CCSD(T)//PBE0-D3(BJ) run on the gas-phase reaction Sc(iPr)3 → ScH(iPr)2 + propene (remark: not checked against measurements; the saddle lies below the separated products) finished: ΔH‡ (298 K), one step = 68.1 kJ mol⁻¹